Crystal & System & Functional & Remark & Result \\
\hline
solid Ba(C5Me5)2(C4H13N3) (C4H13N3 has SMILES NCCNCCN) & molecular crystal, space group C2/c, 4 formula units per primitive cell, an ordered model of a disordered crystal & rev-vdW-DF2 & this method missed its lab check on differences between like compounds; melting and decomposition are ignored; this method overstates metal-organics' vapor pressures, on average over tenfold; a very soft mode may overstate the entropy and pressure; this functional's sublimation energies depend on the pseudopotentials & log₁₀(P$_{sat}$/Pa) at 25 °C -11.5; log₁₀(P$_{sat}$/Pa) at 225 °C 0.3; log₁₀(P$_{sat}$/Pa) at 275 °C 1.9; log₁₀(P$_{sat}$/Pa) at 325 °C 3.2; temperature giving 1 Torr saturation vapor pressure over the solid 556 K \\
solid Bi2(Et)4Te & molecular crystal, space group P43212, 4 formula units per primitive cell & r2SCAN-D4//rev-vdW-DF2 & the same calculation in rev-vdW-DF2 missed its lab check on differences between like compounds; melting and decomposition are ignored; this method overstates metal-organics' vapor pressures, on average over tenfold; a very soft mode may overstate the entropy and pressure & log₁₀(P$_{sat}$/Pa) at 25 °C -3.1; log₁₀(P$_{sat}$/Pa) at 100 °C 1.2; log₁₀(P$_{sat}$/Pa) at 150 °C 3.2; log₁₀(P$_{sat}$/Pa) at 200 °C 4.8; temperature giving 1 Torr saturation vapor pressure over the solid 395 K \\
solid Er2(OtBu)2(C5H5)4 & molecular crystal, space group P21/c, 2 formula units per primitive cell & PBE0-D4//rev-vdW-DF2 & the same calculation in rev-vdW-DF2 missed its lab check on differences between like compounds; melting and decomposition are ignored; this method overstates metal-organics' vapor pressures, on average over tenfold; a very soft mode may overstate the entropy and pressure & log₁₀(P$_{sat}$/Pa) at 25 °C -7.3; log₁₀(P$_{sat}$/Pa) at 225 °C 2.8; log₁₀(P$_{sat}$/Pa) at 275 °C 4.2; log₁₀(P$_{sat}$/Pa) at 325 °C 5.3; temperature giving 1 Torr saturation vapor pressure over the solid 478 K \\